Simulation summary

According to HSE06 on r2SCAN+rVV10 geometries, monolayer WSe2 on a polar monolayer of CuBiP2Se6 (2×2 on 1×1 cells, the polar layer strained to fit, the polar layer's dipole away from WSe2, which lies on its side without the Cu) (remark: not checked against measurements) has a minus the ionization energy referenced to the upper vacuum level, at K of the folded supercell zone of -5.488 eV, a fraction of the VBM probability density in layer 1 from the bottom of 0.00 %, a fraction of the VBM probability density in layer 2 from the bottom of 100 %, an E_CBM at the supercell Γ point with the upper vacuum level set to zero of -4.136 eV, a share of the CBM partial charge density in layer 1 from the bottom of 99 % and a share of the CBM partial charge density in layer 2 from the bottom of 1 %.

According to rev-vdW-DF2, a bilayer of GaSe-type GaInS2 (S-In-Ga-S from the bottom) on PtSe2 in AbC AccA stacking (sites lettered from the bottom, anions in capitals, strained to a common lattice) (remark: not checked against measurements) has a VBM relative to the vacuum level above of -5.393 eV and a vacuum-aligned CBM (top-side vacuum reference) of -4.374 eV.

According to DFT (PBEsol), α-In2Se3-prototype monolayer AlInSSe2 (top to bottom Se-In-S-Al-Se) (geometry optimized from a polar guess, CN 4 metal at the bottom and CN 6 metal at the top) (remark: not checked against measurements) has a VBM relative to the vacuum level above of -6.111 eV and a vacuum-aligned CBM (top-side vacuum reference) of -4.996 eV.

At the HSE06 on r2SCAN+rVV10 geometries level, a bilayer of GaSe-type GaInTe2 (Te-Ga-In-Te from the bottom) on GaSe-type GaInTe2 (Te-In-Ga-Te from the bottom) in AbbA BccB stacking (stacking written from the bottom layer up, anion sites capitalized) (remark: not checked against measurements) shows a VBM energy at 0.12 of the way from Γ to K, with the vacuum level above the slab set to zero of -5.465 eV, a fraction of the VBM probability density in layer 1 from the bottom of 48 %, a fraction of the VBM probability density in layer 2 from the bottom of 52 %, a CBM at M vs. vacuum (top surface) of -3.940 eV, a share of the CBM partial charge density in layer 1 from the bottom of 68 % and a share of the CBM partial charge density in layer 2 from the bottom of 32 %.

At the r2SCAN+rVV10 level, 2D TaOClBr of NbOI2 type with alternating Cl–Br bridge order and metal pairing across Cl (optimized after seeding polar displacements) (remark: not checked against measurements; it has no polar well; another form is lower than the polar one) shows a valence band maximum relative to the vacuum above (at 0.33 of the way from X to S) of -5.925 eV and an E_CBM at Y w.r.t. the vacuum above the top surface of -4.731 eV.

According to DFT-LDA, a bilayer of WSiGeN4 (N-Si-N-W-N-Ge-N from the bottom) on WSiGeN4 (N-Ge-N-W-N-Si-N from the bottom) in AbBcBbA CbBaBbC stacking (sites lettered from the bottom, anions in capitals) (remark: not checked against measurements) has a VBM relative to the vacuum level above of -5.653 eV and a vacuum-aligned CBM (top-side vacuum reference) of -4.032 eV.

At the rev-vdW-DF2 with spin-orbit coupling level, a single PtSe2 sheet placed on a single polar sheet of CuGaP2Se6 (cells: √3×√3 on 1×1, rotation: 30°, strained to fit: polar layer, its dipole: toward PtSe2, its contact side: with Cu) (remark: not checked against measurements) shows a valence band maximum relative to the vacuum above (at 0.67 of the way from Γ to M in the supercell's folded zone) of -5.560 eV, a fraction of the VBM probability density in layer 1 from the bottom of 34 %, a fraction of the VBM probability density in layer 2 from the bottom of 66 %, an E_CBM at the supercell Γ point with the upper vacuum level set to zero of -4.684 eV, a share of the CBM partial charge density in layer 1 from the bottom of 74 % and a share of the CBM partial charge density in layer 2 from the bottom of 26 %.

According to rev-vdW-DF2, a GaSe-like AlS monolayer supported on a polar α-In2Se3-like Ga2S3 monolayer (1×1/1×1 commensurate cells, polar layer strained to fit, polarization directed away from AlS (GaSe type), which sits on the polar layer's sixfold face) (remark: not checked against measurements) has a VBM relative to the vacuum level above of -6.338 eV and a vacuum-aligned CBM (top-side vacuum reference) of -5.096 eV.

According to DFT-LDA, an α-In2Se3-type monolayer of Ga2S2Se (S-Ga-S-Ga-Se from the bottom) (relaxed from a polar start, fourfold metal below and sixfold above) (remark: not checked against measurements) has a VBM relative to the vacuum level above of -6.127 eV and a vacuum-aligned CBM (top-side vacuum reference) of -5.197 eV.

According to HSE06 on r2SCAN+rVV10 geometries, monolayer ZrS2 on a polar monolayer of α-In2Se3-type Al2Se3 (1×1 on 1×1 cells, the polar layer strained to fit, the polar layer's dipole away from ZrS2, which lies on its sixfold side) (remark: not checked against measurements) has a VBM with respect to the top-side vacuum level (at 0.20 of the way from Γ to M) of -6.973 eV, a fraction of the VBM probability density in layer 1 from the bottom of 99 %, a fraction of the VBM probability density in layer 2 from the bottom of 1 %, a CBM at M vs. vacuum (top surface) of -5.115 eV, a share of the CBM partial charge density in layer 1 from the bottom of 3 % and a share of the CBM partial charge density in layer 2 from the bottom of 97 %.

According to rev-vdW-DF2 with spin-orbit coupling, a bilayer of GaSe-type GaInS2 (S-Ga-In-S from the bottom) on ZrS2 in AbC AccA stacking (site letters run upward, cations lowercase and anions uppercase, layers constrained to equal in-plane lattice constants) (remark: not checked against measurements) has a VBM energy at 0.17 of the way from Γ to K, with the vacuum level above the slab set to zero of -6.688 eV, a fraction of the VBM probability density in layer 1 from the bottom of 17 %, a fraction of the VBM probability density in layer 2 from the bottom of 83 %, a CBM at M vs. vacuum (top surface) of -5.814 eV, a share of the CBM partial charge density in layer 1 from the bottom of 99 % and a share of the CBM partial charge density in layer 2 from the bottom of 1 %.

At the r2SCAN+rVV10 level, a bilayer of GaSe-type Ga2SSe (S-Ga-Ga-Se from the bottom) in AbbA BaaB stacking (sites lettered from the bottom, anions in capitals) (remark: not checked against measurements) shows a VBM energy at 0.17 of the way from Γ to K, with the vacuum level above the slab set to zero of -5.745 eV, a fraction of the VBM probability density in layer 1 from the bottom of 65 %, a fraction of the VBM probability density in layer 2 from the bottom of 35 %, a CBM at M vs. vacuum (top surface) of -3.621 eV, a share of the CBM partial charge density in layer 1 from the bottom of 16 % and a share of the CBM partial charge density in layer 2 from the bottom of 84 %.

According to rev-vdW-DF2, a vertically stacked bilayer of ZrSSe over PtSe2 (ZrSSe ordered Se-Zr-S from below) in AbC AbC stacking (site letters run upward, cations lowercase and anions uppercase, layers constrained to equal in-plane lattice constants) (remark: not checked against measurements) has a VBM relative to the vacuum level above of -5.670 eV and a vacuum-aligned CBM (top-side vacuum reference) of -5.369 eV.

According to optB86b-vdW, a bilayer of HfSSe (S-Hf-Se from the bottom) in AbC BcA stacking (stacking written from the bottom layer up, anion sites capitalized) (remark: not checked against measurements) has a VBM relative to the vacuum level above of -5.853 eV and a vacuum-aligned CBM (top-side vacuum reference) of -5.290 eV.

At the r2SCAN+rVV10 level, a bilayer of SnSSe (Se-Sn-S from the bottom) on SnSSe (S-Sn-Se from the bottom) in AbC BcA stacking (sites lettered from the bottom, anions in capitals) (remark: not checked against measurements) shows a VBM with respect to the top-side vacuum level (at 0.08 of the way from Γ to M) of -6.633 eV, a fraction of the VBM probability density in layer 1 from the bottom of 50 %, a fraction of the VBM probability density in layer 2 from the bottom of 50 %, a CBM at M vs. vacuum (top surface) of -5.588 eV, a share of the CBM partial charge density in layer 1 from the bottom of 50 % and a share of the CBM partial charge density in layer 2 from the bottom of 50 %.

According to DFT-LDA, a 180°-rotated stack of CdI2-type monolayer ZnBr2 on monolayer SnS2 with AbC AcB registry (site letters run upward, cations lowercase and anions uppercase, layers constrained to equal in-plane lattice constants) (remark: not checked against measurements) has a VBM relative to the vacuum level above of -6.741 eV and a vacuum-aligned CBM (top-side vacuum reference) of -5.243 eV.

According to DFT-LDA, AbbA BccB AbbA BaaB-stacked 4-layer GaSe (stacking written from the bottom layer up, anion sites capitalized) (remark: not checked against measurements) has a VBM relative to the vacuum level above of -5.322 eV and a vacuum-aligned CBM (top-side vacuum reference) of -4.127 eV.

At the optB86b-vdW level, a bilayer of SnSSe (Se-Sn-S from the bottom) on SnSe2 in AbC BaC stacking (site letters run upward, cations lowercase and anions uppercase, layers constrained to equal in-plane lattice constants) (remark: not checked against measurements) shows a VBM relative to the vacuum level above of -6.347 eV and a vacuum-aligned CBM (top-side vacuum reference) of -5.809 eV.

According to DFT-LDA, an antiparallel bilayer of WGe2N4 in AbBcBbA BaAcAaB stacking (stacking written from the bottom layer up, anion sites capitalized) (remark: not checked against measurements) has a VBM relative to the vacuum level above of -5.386 eV and a vacuum-aligned CBM (top-side vacuum reference) of -4.217 eV.

At the optB86b-vdW level, a bilayer of GaSe-type GaInS2 (S-In-Ga-S from the bottom) on GaSe in AbbA CbbC stacking (site letters run upward, cations lowercase and anions uppercase, layers constrained to equal in-plane lattice constants) (remark: not checked against measurements) shows a VBM relative to the vacuum level above of -5.596 eV and a vacuum-aligned CBM (top-side vacuum reference) of -4.500 eV.

At the rev-vdW-DF2 level, polar α-In2Se3-type monolayer Ga2Te3 carrying a H-MoTe2 monolayer on top (2×2 on √3×√3 cells, rotated by 30°, the polar layer strained to fit, the polar layer's dipole away from H-MoTe2, which lies on its sixfold side) (remark: not checked against measurements; rough, as the gap is nearly or fully closed) shows a VBM relative to the vacuum level above of -5.025 eV and a vacuum-aligned CBM (top-side vacuum reference) of -4.988 eV.

According to HSE06 on r2SCAN+rVV10 geometries, a 5-layer stack of InSe in AbbA CaaC BccB CaaC AbbA stacking (sites lettered from the bottom, anions in capitals) (remark: not checked against measurements) has a VBM energy at 0.07 of the way from Γ to K, with the vacuum level above the slab set to zero of -5.873 eV, a fraction of the VBM probability density in layer 1 from the bottom of 9 %, a fraction of the VBM probability density in layer 2 from the bottom of 24 %, a fraction of the VBM probability density in layer 3 from the bottom of 33 %, a fraction of the VBM probability density in layer 4 from the bottom of 24 % and a fraction of the VBM probability density in layer 5 from the bottom of 9 %.

According to PBEsol with spin-orbit coupling, 1L-NbOI2 (NbOI2-type) (+4% uniaxial strain along the halogen-bridged direction with the perpendicular axis clamped, polar-start relaxation) (remark: not checked against measurements; it has no polar well) has a valence band maximum relative to the vacuum above (at X) of -5.154 eV and a conduction band edge at Γ with respect to the vacuum level above the slab of -4.632 eV.

At the rev-vdW-DF2 with spin-orbit coupling level, a bilayer of WSSe (Se-W-S from the bottom) on WSSe (S-W-Se from the bottom) in AbA BcB stacking (at -4% biaxial strain, sites lettered from the bottom, anions in capitals) (remark: not checked against measurements) shows a VBM at K relative to the vacuum level above of -5.711 eV, a fraction of the VBM probability density in layer 1 from the bottom of 2 %, a fraction of the VBM probability density in layer 2 from the bottom of 98 %, a conduction band minimum at 0.56 of the way along Γ–K relative to the top vacuum level of -4.658 eV, a share of the CBM partial charge density in layer 1 from the bottom of 54 % and a share of the CBM partial charge density in layer 2 from the bottom of 46 %.

At the optB86b-vdW level, a bilayer of GaSe-type Ga2SSe (S-Ga-Ga-Se from the bottom) on GaSe in AbbA BccB stacking (site letters run upward, cations lowercase and anions uppercase, layers constrained to equal in-plane lattice constants) (remark: not checked against measurements) shows a VBM relative to the vacuum level above of -5.568 eV and a vacuum-aligned CBM (top-side vacuum reference) of -4.097 eV.

According to HSE06 on r2SCAN+rVV10 geometries, ZrSSe(Se-Zr-S)/ZrS2 in AbC BcA stacking, ZrSSe on top and its atoms listed from the bottom (site letters run upward, cations lowercase and anions uppercase, layers constrained to equal in-plane lattice constants) (remark: not checked against measurements) has an Ev(Γ) vs. top-surface vacuum level of -6.366 eV, a fraction of the VBM probability density in layer 1 from the bottom of 0.00 %, a fraction of the VBM probability density in layer 2 from the bottom of 100 %, a CBM at M vs. vacuum (top surface) of -5.094 eV, a share of the CBM partial charge density in layer 1 from the bottom of 47 % and a share of the CBM partial charge density in layer 2 from the bottom of 53 %.

At the r2SCAN+rVV10 level, a 5-layer stack of H-MoTe2 in AbA BcB CaC AbA CaC stacking (stacking written from the bottom layer up, anion sites capitalized) (remark: not checked against measurements) shows an Ev(Γ) vs. top-surface vacuum level of -4.974 eV, a fraction of the VBM probability density in layer 1 from the bottom of 0.00 %, a fraction of the VBM probability density in layer 2 from the bottom of 6 %, a fraction of the VBM probability density in layer 3 from the bottom of 32 %, a fraction of the VBM probability density in layer 4 from the bottom of 49 % and a fraction of the VBM probability density in layer 5 from the bottom of 12 %.

At the DFT-LDA level, a bilayer of GaSe-type Ga2SSe (Se-Ga-Ga-S from the bottom) on ZrS2 in AbC BccB stacking (site letters run upward, cations lowercase and anions uppercase, layers constrained to equal in-plane lattice constants) (remark: not checked against measurements) shows a VBM relative to the vacuum level above of -6.189 eV and a vacuum-aligned CBM (top-side vacuum reference) of -5.677 eV.

At the r2SCAN+rVV10 level, a bilayer of SnSSe (S-Sn-Se from the bottom) on HfSe2 in AbC AcB stacking (sites lettered from the bottom, anions in capitals, strained to a common lattice) (remark: not checked against measurements) shows an Ev(Γ) vs. top-surface vacuum level of -5.598 eV, a fraction of the VBM probability density in layer 1 from the bottom of 100 %, a fraction of the VBM probability density in layer 2 from the bottom of 0.00 %, a CBM at M vs. vacuum (top surface) of -5.102 eV, a share of the CBM partial charge density in layer 1 from the bottom of 1 % and a share of the CBM partial charge density in layer 2 from the bottom of 99 %.

According to rev-vdW-DF2 with spin-orbit coupling, a bilayer of boron phosphide on MoSSe (Se-Mo-S from the bottom) in AbA Bc stacking (site letters run upward, cations lowercase and anions uppercase, layers constrained to equal in-plane lattice constants) (remark: not checked against measurements) has a VBM at K relative to the vacuum level above of -5.340 eV, a fraction of the VBM probability density in layer 1 from the bottom of 3 %, a fraction of the VBM probability density in layer 2 from the bottom of 97 %, an E_CBM at K w.r.t. the vacuum above the top surface of -4.512 eV, a share of the CBM partial charge density in layer 1 from the bottom of 15 % and a share of the CBM partial charge density in layer 2 from the bottom of 85 %.

According to optB86b-vdW, a bilayer of MoSiGeN4 (N-Si-N-Mo-N-Ge-N from the bottom) in AbBcBbA BcCaCcB stacking (sites lettered from the bottom, anions in capitals) (remark: not checked against measurements) has a VBM relative to the vacuum level above of -5.901 eV and a vacuum-aligned CBM (top-side vacuum reference) of -4.965 eV.

According to rev-vdW-DF2, 1L-PtS2 on polar 1L-Ga2Te3 (α-In2Se3 type) (cells: 2×2 on √3×√3, twist: 30°, polar layer: strained to match, dipole toward PtS2, fourfold side at the interface) (remark: not checked against measurements; rough, as the gap is nearly or fully closed) has a VBM relative to the vacuum level above of -4.861 eV and a vacuum-aligned CBM (top-side vacuum reference) of -4.847 eV.